DFT results

ωB97M-V/SMD//B3LYP-D4 with no outer waters run on water-solvated [Ru(C2H5O7P2)(H2O)4] complex, octahedral, doublet, ligand bound by 2 phosphoryl O, protonated at alcohol O and phosphoryl O; ligand, in any protonation state: 1-hydroxyethane-1,1-diphosphonate finished: lowest Wiberg bond order from Ru to the ligand's phosphoryl O = 0.48, highest Wiberg bond order from Ru to the ligand's phosphoryl O = 0.56, WBI_min(Ru–OH2) = 0.32, largest Ru–O(water) Wiberg bond index = 0.35